NdOSe2Te [No. 129] | SevenNet-l3i5 (machine-learned potential) | Hill-averaged shear modulus G_H: 21.39 GPa | Hill Young's modulus E_H: 57.22 GPa | C11: 106.4 GPa | C12: 59.37 GPa | C13: 31.76 GPa | C33: 81.91 GPa
AsGa5N3P [No. 44] | r2SCAN | average DOS within approximately ±0.2 eV of the Fermi level: 0.058 states/eV per atom
Al2As3In5P4 [No. 160], +2.4% biaxial strain in the (0001) plane | r2SCAN | computed minimum direct energy gap: 0.869 eV
AlAsPTl [No. 115] | DSH | computed E_gap: 0.89 eV
GeTaW [No. 129] | BEEF-vdW | atomic volume: 16.7 Å3/atom
NaMgBN2 [I-4m2], -2.25% uniaxial strain along [001] | PBEsol | atomic volume: 14.7 Å3/atom
PbSiSnSr2 [No. 6], +2.4% biaxial strain in the (010) plane, other dimensions held | PBEsol (remark: without LO-TO splitting) | highest phonon wavenumber at q = 0 (without LO–TO splitting): 265 cm⁻¹
BaSrAu4 [C2/m] | HISS | computed E_gap: 0.00 eV